Computed values

alpha-aluminium oxide (space group R-3c), germanium–oxygen defect pair (Ge<sub>Al</sub>–O<sub>i</sub>), in its lowest form at each charge by DD-r2SCAN (remark: not checked against measurements) => relaxation volume at charge -1, Fermi level at the top of the valence band 10.0 Å³, trace of the relaxation volume tensor for q = -1, E<sub>F</sub> at the CBM 1.9 Å³, biaxial strain coefficient of the formation energy ((001) plane, tensile strain positive) in charge state -1, Fermi energy at the valence-band maximum -419 meV/%, strain derivative of the defect formation energy for uniaxial stress along [100] (tensile strain positive), charge state -1, E<sub>F</sub> at the VBM, minimum over defect orientations -162 meV/%, maximum strain derivative of the defect formation energy over orientations, uniaxial tension along [100], charge state -1, Fermi level at the VBM -128 meV/%
α-quartz silicon(IV) oxide, carbon–gallium defect pair (CO–GaSi), in its lowest form at each charge by DD-r2SCAN (remark: not checked against measurements) => relaxation volume at charge -1, Fermi level at the top of the valence band 22.3 Å³, trace of the relaxation volume tensor for q = -1, E<sub>F</sub> at the CBM 1.6 Å³
germanium-I, aluminum–bismuth defect pair (AlGe–BiGe), in its lowest form at each charge by r²SCAN => relaxation volume in charge state 0 18.2 Å³, slope of the defect formation energy versus biaxial strain in the (001) plane (tensile positive) for charge state 0 -106 meV/%, dE_f/dε for uniaxial stress ∥ [110] (ε > 0 in tension, q = 0, min. over orientations) -54 meV/%, strain derivative of the defect formation energy for uniaxial stress along [110] (tensile strain positive), charge state 0, maximum over defect orientations -50 meV/%
4H-carborundum, vanadium-on-silicon substitution next to the carbon self-interstitial, in its lowest form at each charge by r²SCAN (remark: not checked against measurements) => relaxation volume in charge state 0 14.0 Å³, slope of the defect formation energy versus biaxial strain in the (001) plane (tensile positive) for charge state 0 -494 meV/%, dE_f/dε for uniaxial stress ∥ [100] (ε > 0 in tension, q = 0, min. over orientations) -255 meV/%, strain derivative of the defect formation energy for uniaxial stress along [100] (tensile strain positive), charge state 0, maximum over defect orientations -83 meV/%
cubic aluminium arsenide, beryllium–beryllium defect pair (BeAl–BeAl), in its lowest form at each charge by DD-r2SCAN (remark: the pair may not be bound; not checked against measurements) => relaxation volume at charge -2, Fermi level at the top of the valence band -19.7 Å³, trace of the relaxation volume tensor for q = -2, E<sub>F</sub> at the CBM -13.8 Å³, biaxial strain coefficient of the formation energy ((001) plane, tensile strain positive) in charge state -2, Fermi energy at the valence-band maximum 100 meV/%, formation energy change per unit tensile strain under [110] uniaxial stress, q = -2, E<sub>F</sub> at the valence band maximum 49 meV/%
zinc-blende boron nitride, silicon–silicon defect pair (SiB–SiB), in its lowest form at each charge by HSE (remark: not checked against measurements) => relaxation volume at charge +1, Fermi level at the top of the valence band 13.8 Å³, trace of the relaxation volume tensor for q = +1, E<sub>F</sub> at the CBM 14.3 Å³, lower bound over defect orientations of the formation energy change per unit tensile biaxial strain in the (001) plane, charge +1, Fermi level at VBM -561 meV/%, maximum dE_f/dε over defect orientations for biaxial tensile strain in the (001) plane, q = +1, E<sub>F</sub> at the VBM -505 meV/%, strain derivative of the defect formation energy for uniaxial stress along [110] (tensile strain positive), charge state +1, E<sub>F</sub> at the VBM, minimum over defect orientations -308 meV/%, maximum strain derivative of the defect formation energy over orientations, uniaxial tension along [110], charge state +1, Fermi level at the VBM -202 meV/%
wurtzite aluminium nitride (space group P6<sub>3</sub>mc), germanium–lithium defect pair (GeAl–LiAl), in its lowest form at each charge by DD-r2SCAN (remark: not checked against measurements) => relaxation volume at charge -1, Fermi level at the top of the valence band 3.2 Å³, trace of the relaxation volume tensor for q = -1, E<sub>F</sub> at the CBM -3.8 Å³, biaxial strain coefficient of the formation energy ((001) plane, tensile strain positive) in charge state -1, Fermi energy at the valence-band maximum -185 meV/%, strain derivative of the defect formation energy for uniaxial stress along [100] (tensile strain positive), charge state -1, E<sub>F</sub> at the VBM, minimum over defect orientations -67 meV/%, maximum strain derivative of the defect formation energy over orientations, uniaxial tension along [100], charge state -1, Fermi level at the VBM -65 meV/%
monoclinic HfO2 (space group P21/c), interstitial Ta, in its lowest form at each charge by r²SCAN (remark: not checked against measurements) => relaxation volume at charge +1, Fermi level at the top of the valence band 14.6 Å³, trace of the relaxation volume tensor for q = +1, E<sub>F</sub> at the CBM 15.5 Å³, biaxial strain coefficient of the formation energy ((001) plane, tensile strain positive) in charge state +1, Fermi energy at the valence-band maximum -193 meV/%, formation energy change per unit tensile strain under [100] uniaxial stress, q = +1, E<sub>F</sub> at the valence band maximum -58 meV/%
alpha-gallium mononitride, tin–vacancy defect pair (SnGa–VN), in its lowest form at each charge by HSE (remark: not checked against measurements) => relaxation volume in charge state 0 4.3 Å³, slope of the defect formation energy versus biaxial strain in the (001) plane (tensile positive) for charge state 0 -64 meV/%, dE_f/dε for uniaxial stress ∥ [100] (ε > 0 in tension, q = 0, min. over orientations) -67 meV/%, strain derivative of the defect formation energy for uniaxial stress along [100] (tensile strain positive), charge state 0, maximum over defect orientations 65 meV/%
bixbyite yttrium(III) oxide, hafnium–nitrogen defect pair (HfY–NO), in its lowest form at each charge by HSE (remark: not checked against measurements) => relaxation volume at charge +1, Fermi level at the top of the valence band -5.0 Å³, trace of the relaxation volume tensor for q = +1, E<sub>F</sub> at the CBM -0.3 Å³
zinc telluride (ZnTe) (space group F-43m), manganese-on-zinc substitution (MnZn), in its lowest form at each charge by DD-r2SCAN (remark: not checked against measurements) => relaxation volume in charge state 0 7.1 Å³, slope of the defect formation energy versus biaxial strain in the (001) plane (tensile positive) for charge state 0 -21 meV/%, slope of defect formation energy vs. axial tensile strain, uniaxial stress in the [110] direction, q = 0 -10 meV/%
HfZrO4 (space group Pc), F on O's site next to Sc on Hf's site, an ordered alloy, in its lowest form at each charge by HSEsol (remark: not checked against measurements) => relaxation volume at charge -2, Fermi level at the top of the valence band 5.6 Å³, trace of the relaxation volume tensor for q = -2, E<sub>F</sub> at the CBM 1.1 Å³, biaxial strain coefficient of the formation energy ((001) plane, tensile strain positive) in charge state -2, Fermi energy at the valence-band maximum 10 meV/%, formation energy change per unit tensile strain under [100] uniaxial stress, q = -2, E<sub>F</sub> at the valence band maximum 57 meV/%
iridium(IV) oxide (IrO<sub>2</sub>) (space group P4<sub>2</sub>/mnm), argon trapped by the iridium vacancy, Ar next to 6 O by r²SCAN (remark: rough, from a coarse k-mesh) => defect relaxation volume 9.8 Å³
rutile GeO2 (space group P42/mnm), Cr on Ge's site, in its lowest form at each charge by DD-r2SCAN (remark: not checked against measurements) => relaxation volume at charge -1, Fermi level at the top of the valence band 3.5 Å³, trace of the relaxation volume tensor for q = -1, E<sub>F</sub> at the CBM -4.9 Å³
TiSi2 (space group Cmcm), interstitial Ar, most stable site, Ar next to 2 Ti and 7 Si, host Si displaced off the lattice sites by r²SCAN (remark: rough, from a coarse k-mesh) => defect relaxation volume 32.4 Å³
wurtzite beryllium monoxide, sodium interstitial (Na<sub>i</sub>), in the lowest form on its migration path by HSE (remark: not checked against measurements) => relaxation volume at charge +1, Fermi level at the top of the valence band 14.2 Å³, trace of the relaxation volume tensor for q = +1, E<sub>F</sub> at the CBM 22.2 Å³
Ni (space group Fm-3m), interstitial He, in the lowest form on its migration path by GGA-PBEsol (remark: the same calculation in RPBE missed its lab check) => defect relaxation volume 7.1 Å³
ZB indium monophosphide, tin–vacancy defect pair (SnIn–VIn), in its lowest form at each charge by HSE => relaxation volume at charge -1, Fermi level at the top of the valence band -15.6 Å³, trace of the relaxation volume tensor for q = -1, E<sub>F</sub> at the CBM -29.8 Å³, lower bound over defect orientations of the formation energy change per unit tensile biaxial strain in the (001) plane, charge -1, Fermi level at VBM 45 meV/%, maximum dE_f/dε over defect orientations for biaxial tensile strain in the (001) plane, q = -1, E<sub>F</sub> at the VBM 71 meV/%, strain derivative of the defect formation energy for uniaxial stress along [110] (tensile strain positive), charge state -1, E<sub>F</sub> at the VBM, minimum over defect orientations 19 meV/%, maximum strain derivative of the defect formation energy over orientations, uniaxial tension along [110], charge state -1, Fermi level at the VBM 48 meV/%
β-gallia, calcium–vacancy defect pair (CaGa–VO), in its lowest form at each charge by r²SCAN (remark: not checked against measurements) => relaxation volume at charge +1, Fermi level at the top of the valence band 8.6 Å³, trace of the relaxation volume tensor for q = +1, E<sub>F</sub> at the CBM 15.8 Å³, biaxial strain coefficient of the formation energy ((001) plane, tensile strain positive) in charge state +1, Fermi energy at the valence-band maximum -101 meV/%, formation energy change per unit tensile strain under [100] uniaxial stress, q = +1, E<sub>F</sub> at the valence band maximum -26 meV/%
zircon-type ZrSiO<sub>4</sub>, potassium interstitial (K<sub>i</sub>), in the lowest form on its migration path by r²SCAN (remark: not checked against measurements) => relaxation volume at charge +1, Fermi level at the top of the valence band 15.7 Å³, trace of the relaxation volume tensor for q = +1, E<sub>F</sub> at the CBM 20.1 Å³
TaN (space group P-6m2), P migration by the interstitial mechanism, at rest P takes a site of N and pushes that atom out, at the highest saddle for diffusion within the (001) plane, P next to 3 N and 3 Ta by r²SCAN (remark: rough, from a coarse k-mesh) => defect relaxation volume 18.7 Å³
diamond cubic elemental silicon (space group Fd-3m), platinum–sodium defect pair (Pt<sub>Si</sub>–Na<sub>i</sub>), in its lowest form at each charge by r²SCAN (remark: the spin is unsure) => relaxation volume in charge state 0 13.1 Å³, biaxial strain coefficient of the defect formation energy ((001) plane, tensile positive), lowest value over all orientations, charge state 0 -214 meV/%, maximum dE_f/dε over defect orientations for biaxial tensile strain in the (001) plane, charge state 0 -43 meV/%, dE_f/dε for uniaxial stress ∥ [110] (ε > 0 in tension, q = 0, min. over orientations) -134 meV/%, strain derivative of the defect formation energy for uniaxial stress along [110] (tensile strain positive), charge state 0, maximum over defect orientations -20 meV/%
zinc-blende gallium monophosphide (space group F-43m), gold interstitial (Au<sub>i</sub>), in the lowest form on its migration path by r²SCAN (remark: a rival form or path lies close; not checked against measurements) => relaxation volume at charge -1, Fermi level at the top of the valence band 23.3 Å³, trace of the relaxation volume tensor for q = -1, E<sub>F</sub> at the CBM 26.4 Å³
sinoite (disilicon dinitride oxide), boron–boron defect pair (BSi–BSi), in its lowest form at each charge by r²SCAN (remark: not checked against measurements) => relaxation volume at charge -1, Fermi level at the top of the valence band -16.2 Å³, trace of the relaxation volume tensor for q = -1, E<sub>F</sub> at the CBM -26.8 Å³